Calculated properties

With r²SCAN+rVV10, we obtain for Al replacing Mg in ordered Mg0.75Cd0.25Te (P-43m) (atomically ordered alloy) (remark: this charge state isn't settled) a distance from the Al atom to its nearest neighbour, Te (charge 0) of 2.82 Å, a displacement of the Al atom from the lattice site (charge 0) of 0.02 Å, a distance from the Al atom to its nearest neighbour, Te (charge -1) of 2.79 Å and a displacement of the Al atom from the lattice site (charge -1) of 1.88 Å.
Calculations on gaseous Rh(NH2)(OAc)2 (name: bis(acetato)(amido)rhodium) with binary-encounter-Bethe (BEB) theory on Hartree-Fock orbitals with an ωB97M-V threshold (remark: not checked against measurements; its ionization threshold is unsure) yield an electron-impact ionization rate coefficient (Maxwellian electrons, kT = 2 eV) of 3.2e-16 m³/s.
Calculations on S_ad on the (100) face of Mo (1.3 S/nm², most stable site) with rev-vdW-DF2 yield a vibrational frequency of S in the fixed host (lowest of three modes) of 228 cm⁻¹, a vibrational frequency of S in the fixed host (middle of three modes) of 229 cm⁻¹ and a vibrational frequency of S in the fixed host (highest of three modes) of 241 cm⁻¹.
Calculations on the aqueous scission of the gallium–oxygen bond in GaCl2(H2O)-OGa(OH)2(H2O) (a molecular model for Ga2O3) by HF in the presence of H3O⁺ (microsolvated by 3 additional H2O, c(preassociated etchant) = 1 mol/L, entering ligand first adds to the metal center) with ωB97M-V/SMD//B3LYP-D4 (remark: this method missed its lab check; no saddle was found, so a constrained structure stands in for it; includes the metal's uptake of water; the metal may hold too few waters; forms with a further bridge, which can be much lower, were left out) yield a Gibbs energy of the second transition state relative to the separated reactants (Ga-O breaks, 25 °C) of -32.8 kJ/mol.
With HSE06 ΔSCF on r²SCAN geometries, we obtain for an O atom (of a hydroxyl; neighbours In at 2.23 Å (which has 6 O), In at 2.24 Å (6 O), Zn at 2.34 Å (6 O); H at 0.974 Å; 0.97 Å from the defect) at interstitial H (charge +1; as a hydroxyl; nearest metals In at 2.4 Å, Zn at 2.5 Å, Zn at 2.6 Å, In at 2.6 Å and In at 2.6 Å) in a-In–Ga–Zn–O with cation ratio In:Ga:Zn = 3:1:1 (remark: a learned potential made the glass; without the cell's charged background, about 0.2 eV higher per unit of positive charge) a core-level O 1s binding-energy shift (relative to its element's mean in the defect-free film) of 1.09 eV.
With ωB97M-V//ωB97X-D3(BJ), we obtain for the gas-phase silylation NbH3Cp2 + Si2H6 → NbH2(SiH3)Cp2 + SiH4 a Eckart tunneling factor at the highest transition state (100 °C) of 1, a Eckart tunneling factor at the highest transition state (200 °C) of 1, a Eckart tunneling factor at the highest transition state (300 °C) of 1 and a Eckart tunneling factor at the highest transition state (400 °C) of 1.
With binary-encounter-Bethe (BEB) theory on G0W0 levels//ωB97X-D3(BJ), we obtain for gaseous FeS2 (name: iron disulfide) (remark: not checked against measurements; a ground state's spin is unsure; spin-contaminated) a total electron-impact ionization cross section at 10 eV of 0.0490 Å², a total electron-impact ionization cross section at 12 eV of 0.931 Å², a total electron-impact ionization cross section at 15 eV of 2.89 Å², a total electron-impact ionization cross section at 20 eV of 5.53 Å², a total electron-impact ionization cross section at 30 eV of 8.85 Å² and a total electron-impact ionization cross section at 50 eV of 11.1 Å².
With r²SCAN+rVV10, we obtain for polar orthorhombic (Pca21) HfO2 with Ti on 6.25% of the cation sites (clamped to the polar phase's (001) plane at +1% biaxial strain, in its own lowest orientation, one quasi-random Hf30Ti2O64 cell) a volume per cation site of 33.13 Å³ and a mean in-plane stress (positive if tensile) of 2.5 GPa.
With ωB97M-V/SMD//B3LYP-D4 with no outer waters, we obtain for [Mo(C2H3O2)(H2O)5]²⁺ dissolved in water (octahedral, quartet, ligand bound by 1 carboxyl O; ligand, in any protonation state: acetate) a HOMO energy of -9.136 eV, a LUMO energy (may be a diffuse state) of 0.347 eV, a continuum solvation energy of -952.0 kJ/mol and a dipole moment (about the center of mass) of 14.83 D.
Calculations on F on O's site next to a vacancy of Ga in beta-Ga2O3 (C2/m) (on the Ga site with 4 O neighbours at a mean 1.84 Å and the O site with 3 Ga neighbours at a mean 1.91 Å, net spin 1 μB at charge -1 and 0 μB at charge -2, in a metastable form at charge -1) with DD-r²SCAN yield a mass-weighted displacement ΔQ between the charge states (-1/-2) of 2.55 amu^½ Å and a largest displacement of an atom between the charge states (-1/-2) of 0.15 Å.
Calculations on a Ge atom (in GeH3; bonded to 3 H, and to O of the surface) of reacted GeH4 (split into GeH3 (on O) and H (on Hf)) on pristine monoclinic HfO2(001) (adsorbed at an areal density of 0.95/nm²) with HSE06 ΔSCF on r²SCAN+rVV10 geometries (remark: not checked against measurements; the surface is metastable, as it has a lower form; a 3p hole stands in for the 3d one; other products may be lower) yield a core-level Ge 3d5/2 binding-energy shift (relative to Ge bonded to 4 H in gaseous GeH4) of -0.18 eV.
With rev-vdW-DF2, we obtain for a lone Re adatom on the hydroxylated α-Al2O3(0001) surface at a bridging-OH density of 15.3 nm⁻² (non-reacted adsorption configuration) (remark: the same calculation in r2SCAN+rVV10 missed its lab check) a binding energy against the free atom (positive if bound) of 0.60 eV.
With r²SCAN-D4//ωB97X-D3(BJ), we obtain for the ionizing collision of an electron with a free LaCl3(CO) molecule producing LaCl2(CO) + Cl⁺ + 2e (remark: not checked against measurements) a thermochemical threshold energy at 0 K of 17.72 eV.
With HSE06 ΔSCF on r²SCAN+rVV10 geometries, we obtain for a Cl atom (bonded to Ti; one of 4 alike) of intact adsorbed TiCl4 on (NH2 + H)/AlN(10-10) (one Al-NH2 bond per top Al, one N-H bond per top N) (adsorbed at an areal density of 1.08/nm²) (remark: its lab check passed, but had no case like this) a core-level Cl 2p3/2 binding energy (from the vacuum level of the adsorbate-free surface, calibrated to one measured line) of 202.40 eV.
Calculations on a CuInP2S6-type monolayer of CuBiP2S6 in its polar form (the polar form is taken with its dipole pointing up, in an applied vertical field D/ε0, positive upward, atoms held fixed, steps are vacuum above minus below, without the applied field's own drop) with DFT (PBEsol) (remark: not checked against measurements) yield an electrostatic potential step at -2 V/nm of -780.8 mV, an electrostatic potential step at -1 V/nm of -253.7 mV, an electrostatic potential step at -0.4 V/nm of 62.4 mV, an electrostatic potential step at 0 V/nm of 273.2 mV, an electrostatic potential step at 0.4 V/nm of 484.0 mV and an electrostatic potential step at 1 V/nm of 800.1 mV.
With r²SCAN molecular dynamics, we obtain for one impact of a neutral 5 eV Cl atom on amorphous SiO2 with a free OH surface concentration of 1.4 × 10¹⁴ cm⁻² (incident along the normal, aimed at a point 0.1 Å from the highest Si atom, on a line that passes 1.28 Å from O at the top and 1.96 Å from H 0.1 Å above the top, slab at 0 K, depths below the host's highest atom, negative above it) (remark: the total energy wasn't well conserved; one trajectory, not a mean; a learned potential made the glass) a gain in potential energy (at 1.3 fs) of -0.09 eV, a gain in potential energy (at 13.3 fs) of -0.21 eV, a gain in potential energy (at 25.3 fs) of 0.07 eV, a gain in potential energy (at 38.8 fs) of 1.71 eV, a gain in potential energy (at 50.8 fs) of 2.50 eV and a gain in potential energy (at 77.8 fs) of 3.03 eV.
With HISS, we obtain for the oxygen vacancy with 2 adjacent Hf replaced by 2 Al near the interface between amorphous HfO2 and amorphous In2O3 (1.0 Å from interface 1 on the amorphous HfO2 side) (remark: one site in one model; a metastable level in HSE06; involves a charge at which the stack's own anions bond to each other; the same calculation in HSE06 missed its lab check) a transition level above valence band of amorphous In2O3 (+2/+1) of 2.01 eV.
With HSE06 hybrid DFT, we obtain for a Sc–Y defect pair (Sc_Zr–Y_Zr) in monoclinic ZrO2 (P21/c) (charge -1, spin 1/2, about C1 symmetry, nucleus: Sc with 7 O at 2.08 to 2.28 Å, part of the defect, 2.15 Å from the atom with the most spin) (remark: transition-metal guests' couplings missed their lab check; this charge is never the stable one) a principal ⁴⁵Sc hyperfine value (smallest in size) of -12.7 MHz, a principal ⁴⁵Sc hyperfine value (middle in size) of -13.5 MHz, a principal ⁴⁵Sc hyperfine value (largest in size) of -14.0 MHz and a core-polarization part of the isotropic ⁴⁵Sc hyperfine coupling of 1.59 MHz.
Calculations on an O atom (neighbours Ga at 1.92 Å (which has 5 O), In at 2.06 Å (6 O), In at 2.13 Å (6 O)) in amorphous oxide of In and Ga in the atomic ratio 2:1 (defect-free quenched configuration #3, spectral broadening 1 eV, measured ZnO peak used as the energy calibration standard) with r²SCAN with half a core hole (remark: such values missed their lab check; a learned potential made the glass) yield an onset of the O K-edge absorption (where the cross-section reaches 0.25 Mb) of 531.21 eV, a centroid of the O K-edge absorption (over 528 to 548 eV) of 539.22 eV, a peak energy of the O K-edge absorption (1st of 2 peaks) of 534.7 eV and a peak energy of the O K-edge absorption (2nd of 2 peaks) of 540.8 eV.
With r²SCAN molecular dynamics, we obtain for the recoil ejection of GaF2 from the surface of OH-terminated a-InGaZnO4, reconstructed, then dosed with HF at 6.9 nm⁻² (11.92 eV of recoil energy imparted along the outward normal to the entire GaF2 moiety, attached via 2 Ga–O bonds with its Ga lying 1.08 Å beneath the topmost atom, 1.16 nm² simulation cell, 0 K, single run) (remark: a learned potential made the glass) a gain in potential energy (at 151.3 fs) of 9.41 eV.
With DD-PBE0 on HSE06 geometries, we obtain for Ni replacing Hf in HfSiO4 (I41/amd) (charge -2, spin 1, about C2v symmetry, nucleus: Hf with 8 O at 2.06 to 2.31 Å, 3.43 Å from the atom with the most spin, mean of 2 alike) (remark: hardly checked against measurements for such a metal; the isotropic part lacks core polarization) an isotropic ¹⁷⁷Hf hyperfine coupling a of -1.08 MHz and an axial ¹⁷⁷Hf hyperfine coupling b (A∥ = a + 2b) of 0.09 MHz.
Calculations on a Zn atom (bonded to 5 O; 3.06 Å from the defect) at interstitial H (charge -1; as a hydroxyl; nearest metals Zn at 2.5 Å, In at 2.5 Å, Zn at 2.5 Å, In at 2.9 Å and Zn at 3.1 Å) in amorphous oxide of In and Zn in the atomic ratio 2:1 with r2SCAN meta-GGA (remark: such values missed their lab check; a learned potential made the glass; it may ionize in a larger cell; metals trap two of the electrons, and in HSE06 such forms are almost never as stable as charge +1) yield a quadrupole coupling C_Q of ⁶⁷Zn of -17.0 MHz and a field-gradient asymmetry η of 0.76.
Calculations on the band of the bend of CH bonded to two C and Ir (mixed with the C-C stretch of CH bonded to two C and Ir; the 2nd highest in wavenumber of 6 such; one mode per cell) at the reacting site after the step RuCp2 → Ru(C5H5)* + C5H5* on Ir(111), with a quarter layer of O in fcc hollows (2×2) (1.0 nm² cell) with DFT (PBEsol) (remark: not checked against measurements; the product may have lower forms) yield an infrared intensity (per cell, field normal to the surface) of 0.0 km/mol.
Calculations on the aqueous half-reaction [WO2F2(OH)(H2O)]⁻ + H⁺ + e⁻ ⇌ [WOF2(OH)2]⁻ + H2O with PBE0-D3(BJ)/SMD//B3LYP-D4 with 12 explicit outer waters (remark: the method's mean absolute error on like measurements is 0.19 V) yield a standard reduction potential vs SHE of -0.55 V.